Simulation summary

Formula  System  Method  Remark  Result
SiO<sub>2</sub>/Si(001) system with nitrogen incorporation  Si atom (bonded to 3 O at 1.61 to 1.62 Å and 1 N at 1.73 Å; 2.1 Å from the defect's centre; 1.7 Å into the amorphous SiO2 from the interface) at an N dangling bond (backed by two Si) with added F (charge 0; 2.1 Å into the amorphous SiO2 from the interface) in a stack  HSE06 ΔSCF  atoms' shifts narrowly missed their lab check; one small model of the interface; the frozen core made Si's shifts 12% too large in test molecules  Si 2p core-level shift relative to the same atom in the defect-free structure 0.22 eV
Si<sub>3</sub>N<sub>4</sub>/Si(001)  Si atom (bonded to 3 Si at 2.37 to 2.43 Å; 3.6 Å from the defect's centre; 9.3 Å into the Si from the other interface) at a Si vacancy (charge -2; 9.3 Å into the Si from the interface) in a stack  r2SCAN ΔSCF on HSE06 geometries  atoms' shifts narrowly missed their lab check; one small model of the interface; the frozen core made Si's shifts 12% too large in test molecules; not converged with the cell's size  Si 2p core-level shift relative to the same atom in the defect-free structure -1.08 eV
m-phase HfO<sub>2</sub>(001) on an amorphous SiO<sub>2</sub> layer  Si atom (bonded to 4 O at 1.56 to 1.79 Å; 3.5 Å from the defect's centre; 2.9 Å into the amorphous SiO2 from the interface) at an O vacancy (charge +2; 3.4 Å into the amorphous SiO2 from the interface) in a stack  HSE06 ΔSCF  atoms' shifts narrowly missed their lab check; one small model of the interface; atoms move off their sites; the frozen core made Si's shifts 12% too large in test molecules  Si 2p CLS vs. mean BE inside defect-free a-SiO<sub>2</sub> 1.39 eV
SiO<sub>2</sub> on the {0001} faces of 4H-SiC  Si atom (bonded to 3 O at 1.64 to 1.67 Å and 1 Si at 2.63 Å; 1.3 Å from the defect's centre; 3.6 Å into the amorphous SiO2 from the interface at the C face (000-1) of 4H-SiC) at an O vacancy (charge 0; 2.5 Å into the amorphous SiO2 from the interface at the C face (000-1) of 4H-SiC) in a stack  HSE06 ΔSCF  atoms' shifts narrowly missed their lab check; one small model of the interface; the frozen core made Si's shifts 12% too large in test molecules; includes this model's interface dipole  Si 2p binding energy shift with respect to the average in the interior of defect-free 4H-SiC 1.70 eV
a-SiO<sub>2</sub> on a-InGaZnO<sub>4</sub> (model 2)  Si atom (bonded to 4 O at 1.60 to 1.64 Å; 2.8 Å from the defect's centre; 3.6 Å into the amorphous SiO2 from the interface) at an O vacancy (charge 0; 2.9 Å into the amorphous SiO2 from the interface) in a stack  HSE06 ΔSCF  atoms' shifts narrowly missed their lab check; one small model of the interface; includes a wider rearrangement of the stack; atoms move off their sites; the carrier is trapped on other atoms nearby; the frozen core made Si's shifts 12% too large in test molecules  Si 2p core-level shift relative to the same atom in the defect-free structure -0.12 eV